Calculated properties

Task: estimate the MACE-MPA-0 (machine-learned potential) result for Mo4Nb [I4/mmm].
Answer: lowest zone-center optical phonon frequency (negative if imaginary) 54.58 cm^-1

Task: estimate the PET-OMat-S (machine-learned potential) result for ordered Ta0.4Nb0.6P [P-6m2].
Answer: lowest zone-center optical phonon frequency (negative if imaginary) 82.81 cm^-1

Q: What does LDA give for ordered Sn0.5Si0.5O2 [Cmmm]?
A: The lowest zone-center optical phonon frequency (negative if imaginary) is 134.5 cm^-1, the mean high-frequency relative permittivity is 3.978 and the n_avg (long-wavelength limit, mean over directions) is 1.995.

Q: What does PET-MAD-S 1.6 (machine-learned potential) give for Al6InPAs6 [Imm2]?
A: The lowest zone-center optical phonon frequency (negative if imaginary) is 48.84 cm^-1.